Calculated properties

[r2SCAN with spin–orbit coupling] strontium zirconium fluoride SrZrF₆ (No. 67), hole transport: highest power factor over relaxation time (300 K) = 13 ×10¹⁰ W/(m K² s), highest power factor over relaxation time (600 K) = 22 ×10¹⁰ W/(m K² s), highest power factor over relaxation time (900 K) = 23 ×10¹⁰ W/(m K² s)
[r2SCAN with spin–orbit coupling] orthorhombic SrPbO₃ (No. 62), conduction electrons (remark: The undoped crystal's own electrons and holes change the coefficient by 10 μV/K or more up to 10¹⁸ per cm³ at 900 K, and the second set's often at heavier doping and lower temperature too. Those values hang on the gap, and on giving electrons and holes the same relaxation time. r2SCAN usually makes a gap too narrow. HSE06 gives these bands a gap of 1.36 eV): highest power factor over relaxation time (300 K) = 3.2 ×10¹⁰ W/(m K² s), highest power factor over relaxation time (600 K) = 9.2 ×10¹⁰ W/(m K² s), highest power factor over relaxation time (900 K) = 18 ×10¹⁰ W/(m K² s)
[r2SCAN with spin–orbit coupling] Sb2O(SO4)(TeO3) (P-1), electrons: highest power factor over relaxation time (300 K) = 9.9 ×10¹⁰ W/(m K² s), highest power factor over relaxation time (600 K) = 13 ×10¹⁰ W/(m K² s), highest power factor over relaxation time (900 K) = 14 ×10¹⁰ W/(m K² s)
[HSE06 with spin–orbit coupling] barium zirconium titanium oxide Ba₄ZrTi₃O₁₂ (No. 107), conduction electrons: highest power factor over relaxation time (300 K) = 9.1 ×10¹⁰ W/(m K² s), highest power factor over relaxation time (600 K) = 33 ×10¹⁰ W/(m K² s), highest power factor over relaxation time (900 K) = 62 ×10¹⁰ W/(m K² s)
[HSE06 with spin–orbit coupling] K₂Zr(BO₃)₂ (No. 166), hole transport: highest power factor over relaxation time (300 K) = 9.3 ×10¹⁰ W/(m K² s), highest power factor over relaxation time (600 K) = 18 ×10¹⁰ W/(m K² s), highest power factor over relaxation time (900 K) = 27 ×10¹⁰ W/(m K² s)
[r2SCAN with spin–orbit coupling] CdP2 (I4122), electrons (remark: The undoped crystal's own electrons and holes change the coefficient by 10 μV/K or more up to 10¹⁸ per cm³ at 900 K, and the second set's often at heavier doping and lower temperature too. Those values hang on the gap, and on giving electrons and holes the same relaxation time. r2SCAN usually makes a gap too narrow. HSE06 gives these bands a gap of 1.36 eV): highest power factor over relaxation time (with a coefficient of at least 100 microvolt per K, 600 K) = 14 ×10¹⁰ W/(m K² s), highest power factor over relaxation time (with a coefficient of at least 100 microvolt per K, 900 K) = 31 ×10¹⁰ W/(m K² s)
[HSE06 with spin–orbit coupling] lanthanum yttrium sulfide LaY₃S₆ (No. 11), conduction electrons: highest power factor over relaxation time (300 K) = 3.9 ×10¹⁰ W/(m K² s), highest power factor over relaxation time (600 K) = 9.4 ×10¹⁰ W/(m K² s), highest power factor over relaxation time (900 K) = 14 ×10¹⁰ W/(m K² s)
[HSE06 with spin–orbit coupling] NiPt2Se6 (C2/m), electrons: highest power factor over relaxation time (300 K) = 30 ×10¹⁰ W/(m K² s), highest power factor over relaxation time (600 K) = 64 ×10¹⁰ W/(m K² s), highest power factor over relaxation time (900 K) = 79 ×10¹⁰ W/(m K² s)